ordered Mg0.5Cd0.5S0.5Se0.5 (11-20) (P3m1, No. 156), slab thickness = 8.3 Å by PBEsol => electron affinity 3.97 eV
RhSr2, slab cut parallel to the (111) plane, thickness ≈ 8 Å, Na substituted for the outermost Sr by r²SCAN => electron affinity 2.44 eV
F6GaInMn (11-20) (P312, No. 149), slab thickness = 5.4 Å by r2SCAN+rVV10 => electron affinity 2.38 eV
Ge3Ni2O8 (1 0 0) (C2/m, No. 12), slab thickness = 4.7 Å by HSE06 => electron affinity 2.58 eV
CaCl6CsSb (11-20) (P312, No. 149), slab thickness = 3.5 Å by PBEsol => electron affinity 4.03 eV
CaTiF6 (Fm-3m), (001) surface, 8.2 Å film by PBEsol => electron affinity 4.67 eV
WMo2Se4Te2, Bi substituting for Se (site 2 of 4) in a sheet, 1 in 12 by PBEsol (remark: doubtful) => electron affinity 5.09 eV
ordered Hf0.5Ti0.5Se2, nanosheet by r²SCAN => electron affinity 5.39 eV
GaTeSiAs (P3m1), sheet, 3 layers by r2SCAN+D3(BJ) (remark: doubtful) => electron affinity 4.80 eV
cadmium oxide, slab cut parallel to the (110) plane, thickness ≈ 11 Å, Zn substituted for the outermost Cd by HSE06 => electron affinity 4.83 eV
ordered Mg0.5Hg0.5I, slab cut parallel to the (11-20) plane, film thickness ~8 Å, plane indexed on the ordered lattice, Cl replacing the outermost I atoms by rVV10 => electron affinity 3.28 eV
ordered In0.5Ga0.5As0.25Sb0.75 (11-20) (P3m1, No. 156), slab thickness = 6.6 Å by r²SCAN => electron affinity 4.36 eV